Calculated properties

* monoclinic La₂SiTe₂ (P2₁/m): DFT (r2SCAN) density 5.57 g/cm3, energy relative to the most stable decomposition products 164 meV atom⁻¹, atomisation energy per atom 4.80 eV per atom, density of states at the Fermi level 0.28 per eV per atom
* tetragonal AlZr₃GeSiSe₃ (P4̄m2): DFT (r2SCAN) net magnetic moment μ 0.00 μB per atom
* monoclinic Li₈PbHg₄Sn₃Te₁₆ (Pm): r2SCAN+rVV10 bulk modulus B0 27 GPa
* monoclinic La₃TaN₄ (C2/m): DFT (r2SCAN) bulk modulus B0 148 GPa
* Mg26Ti6O31 (Pm-3m), no spin: DFT (r2SCAN) density 3.92 g/cm3, atomisation energy per atom 5.41 eV per atom
* monoclinic CuBeGaSe₃ (P2₁): r2SCAN+rVV10 density 5.26 g/cm3, energy relative to the most stable decomposition products 28 meV atom⁻¹, atomisation energy per atom 3.84 eV per atom
* orthorhombic SrCuF₄ (Pnma): r2SCAN+rVV10 largest local moment 0.75 μB, spontaneous magnetization 0.00 T, magnetic energy difference ΔE = E_other − EFM (lowest-energy other order) -5 meV per magnetic atom
* TaSe2Br2 (C2/m): r2SCAN+D4 density 6.35 g/cm3